compound; space group; case; theory; film thickness t between the outermost non-hydrogen atom centers [Å]; d_min (non-H atoms only) [Å]
zinc-blende Si0.5Ge0.5; F-43m; (110) face, hydrogen-terminated film, 17.7 Å thick; PBEsol; 15.62; 2.382
lonsdaleite germanium; -; (0001) face, hydrogen-terminated film, 10.0 Å thick; PBE; 7.424; 2.476